Crystal	Symmetry	System	Theory	Result
HfTaN2	P-6m2	-	r2SCAN	average DOS within approximately ±0.2 eV of the Fermi level 0.328 states/eV per atom; mean carrier speed at the Fermi energy 4.879 10⁵ m/s
MoAs	P63/mmc	-	rev-vdW-DF2	average DOS within approximately ±0.2 eV of the Fermi level 0.508 states/eV per atom; mean carrier speed at the Fermi energy 5.229 10⁵ m/s
MoPt	P-6m2	(0001) biaxial strain, ε = -1%	WC	average DOS within approximately ±0.2 eV of the Fermi level 0.751 states/eV per atom; mean carrier speed at the Fermi energy 5.770 10⁵ m/s; E_strained − E_unstrained 6.152 meV atom⁻¹; average in-plane stress (tensile positive) -5.606 GPa
rock salt InAs	Fm-3m	-	r2SCAN	average DOS within approximately ±0.2 eV of the Fermi level 0.531 states/eV per atom; mean carrier speed at the Fermi energy 8.074 10⁵ m/s